Q: What does r2SCAN+D3(BJ) give for a (100) slab of CdMgSSe (space group Pmn21, orthorhombic) (slab thickness = 10.4 Å)?
A: The calculated bandgap energy is 2.68 eV.

Q: What does PBEsol give for Ac2KCsCl8 (space group Imma, orthorhombic)?
A: The calculated bandgap energy is 3.74 eV.

Task: estimate the SOGGA result for a (001) slab of Zr2Sc2N3 (space group C2/m, monoclinic) (slab thickness = 16.3 Å).
Answer: calculated bandgap energy 0.00 eV

Q: What does HSE06 give for a (110) slab of HZO (space group I41/amd, tetragonal) (slab thickness = 3.6 Å)?
A: The calculated bandgap energy is 5.07 eV.

Task: estimate the HISS+SOC result for HgTl4S2 (space group P-1).
Answer: calculated bandgap energy 0.62 eV

Q: What does HSE06 give for IrKCs2F6 (space group Fm-3m, cubic)?
A: The calculated bandgap energy is 4.69 eV.

Q: What does PBEsol give for RuCoNi2 (space group P-6m2)?
A: The calculated bandgap energy is 0.00 eV.

Task: estimate the HSE06 result for InCsBr3 (space group Fm-3m, cubic).
Answer: calculated bandgap energy 1.61 eV

Q: What does WC give for silver thioarsenate (space group I-42m, tetragonal)?
A: The calculated bandgap energy is 0.43 eV.

Q: What does r2SCAN give for MoNa2Cl6 (space group P-31m, trigonal) (remark: doubtful)?
A: The calculated bandgap energy is 0.00 eV.

Task: estimate the GW (G₀W₀@r2SCAN) result for a (001) slab of silver metaborate (space group C2/c, monoclinic) (slab thickness = 5.7 Å).
Answer: calculated bandgap energy 5.56 eV

Task: estimate the HSE06 result for a film, in (110) orientation, of Al2AuSc3 (t ≈ 10 Å, outermost Al atoms replaced with Zn).
Answer: calculated bandgap energy 0.00 eV

Q: What does WC give for AuCu2 (space group I4/mmm)?
A: The calculated bandgap energy is 0.00 eV.

Task: estimate the HSEsol result for a (10-10) film of Mn3Sn (about 9 Å thick).
Answer: calculated bandgap energy 0.00 eV

Task: estimate the HSE06 result for a (010) slab of Sn4OF6 (space group P212121, orthorhombic) (slab thickness = 10.7 Å).
Answer: calculated bandgap energy 4.27 eV

Q: What does HSE06 give for CsKPb2Br6 (space group Amm2)?
A: The calculated bandgap energy is 3.64 eV.